First-principles data

When an ordered monolayer of the phosphonic acid C6H7O3P (R-PO(OH)2 → RPO3* + H2, R = phenyl) on bare Ru(0001) (3.17 molecules per nm², 1 per cell) is calculated with optB88-vdW on rev-vdW-DF2 geometries (remark: this kind of calculation missed its lab check; such changes were mostly too negative; noisy by about 0.05 eV), the change in work function on coating is -1.22 eV. When W((CH3)3CN)2(CH3NCH2)(N(CH3)2) adsorbed on W(110) is calculated with optB88-vdW//rev-vdW-DF2 (remark: the same calculation in rev-vdW-DF2 missed its lab check), the formation energy (against W(s), CH4(g), NH3(g) and H2(g)) is 4.83 eV. When a Fe-on-In substitution in ZnInGaO4 (R3m, #160) (ordered model, q = 0, 5 unpaired e⁻, orientational average) is calculated with HSE06 (partly with r2SCAN force constants) + T-matrix and Boltzmann transport (remark: the same calculation in r2SCAN missed its lab check; leaves out scattering by the defect's spin or reorientation; the real, disordered material conducts heat much less well), the threshold defect concentration (lowering the lattice thermal conductivity at 300 K by 10%) is 2.3e+20 cm⁻³. We ran DFT-LDA on polar orthorhombic (Pca21) ZrO2 with Sc on 12.5% of the cation sites and F on 6.25% of the anion sites (stress-free, one quasi-random Zr28Sc4O60F4 cell, single domain, axis 1 the long one and 3 along the polarization as counted from fluorite) (remark: not checked against measurements) and found that its piezoelectric constant e33 is -1.45 C/m², its piezoelectric constant e31 is -1.06 C/m², its piezoelectric constant e32 is -1.53 C/m², its piezoelectric constant e15 is -0.20 C/m² and its piezoelectric constant e24 is 0.64 C/m².